crystal	space group	theory	formation enthalpy [eV/atom]
Li₈Mn₃Ge₄O₁₅	Cm	hybrid DFT (HSE06)	-2.0
ZrTi₂Ni₃As	P4/nmm	DFT (r2SCAN)	-0.6
Fe₃Ni₃Sb₄	Pm	r2SCAN+rVV10	-0.1
Cu₂GeO₄	C2/m	r2SCAN+U	-1.2
NiP2Se7	C2/m	r2SCAN+rVV10	-0.1
Co₄GeSi	Pbam	DFT (r2SCAN)	-0.1
MgHf₃Mo	P4/nmm	DFT (r2SCAN)	0.0
Pt3RhO5	P42/m	r2SCAN+rVV10	-0.6
MnGa	Pmma	DFT (r2SCAN)	-0.2
FeRhO₃	Pna2₁	r2SCAN+U	-1.3
Co₈Ni₃	C2/m	DFT (r2SCAN)	0.0
Lu₂SnO₄	P2₁2₁2₁	r2SCAN+rVV10	-3.1
Mn3CoGe2	P-6m2	DFT (r2SCAN)	-0.1
NiCu₂GeP₄	I4/mmm	r2SCAN+rVV10	0.1
Zr₂SnS₆	P6₃/mmc	r2SCAN+rVV10	-1.3
VTe	R-3m	r2SCAN+rVV10	-0.6